Simulation summary

Crystal, Theory, Remark, Result
a-SbTeS (atomic ratio Sb:Te:S = 15:20.4:64.6), a learned potential, the network and its density may be an artifact of the potential, mean coordination 2.195
a-SbSe (atomic ratio Sb:Se = 7:93), r2SCAN+rVV10, -, mean coordination 2.069; formation energy 0.041 eV/atom
amorphous Sb16Se84, r2SCAN+rVV10, -, mean coordination 2.180; formation energy -0.020 eV/atom
a-SiAsSbS (atomic ratio Si:As:Sb:S = 5:9:10:76), a learned potential, the network and its density may be an artifact of the potential, mean coordination 2.294